Computed values

When an In atom (bonded to 5 O; 3.89 Å from the defect) at an O vacancy holding two H (charge +2; as one H on metal and a hydroxyl; the missing O was bonded to 1 In, 1 Ga and 1 Zn; nearest metals In at 2.0 Å, Ga at 2.0 Å, Zn at 2.5 Å, Zn at 2.9 Å and Ga at 2.9 Å) in amorphous InGaZnO4 (cooled at 3 K/ps) is calculated with LAK on r²SCAN geometries (remark: such values missed their lab check, which had only other elements; a learned potential made the glass), the quadrupole coupling C_Q of ¹¹⁵In is 244 MHz.